crystal	system	theory	remark	absolute electrostatic potential energy difference between the vacuum regions on either side of the slab [eV]
vacuum-separated Hf<sub>0.5</sub>Zr<sub>0.5</sub>O<sub>2</sub> (100) slab containing 8 cation planes and constructed from the tetragonal structure (space group P42/nmc)	indexed on a 3.6 × 3.6 × 5.2 Å cell, Hf and Zr in alternate planes, with 4 H2O taken up on each face per 37 Å² cell	LDA on r2SCAN+rVV10 geometries	not checked against measurements; some molecules are loosely bound and turn easily; sensitive to the arrangement of H	0.00
vacuum-separated HfO<sub>2</sub> (112) slab containing 8 cation planes and constructed from the tetragonal structure (space group P42/nmc)	indexed on a 3.6 × 3.6 × 5.2 Å cell, with 3 × (O replaced by NH) on each face per 36 Å² cell	LDA on r2SCAN+rVV10 geometries	not checked against measurements; sensitive to the arrangement of H	0.00
substrate-free ZrO<sub>2</sub> film 5 cation layers thick, cut parallel to the (211) plane of the antipolar Pbca crystal	indexed on a 10.1 × 5.3 × 5.1 Å cell, with 8 H2O taken up on each face per 91 Å² cell	r2SCAN on r2SCAN+rVV10 geometries	not checked against measurements; some molecules are loosely bound and turn easily; sensitive to the arrangement of H	0.00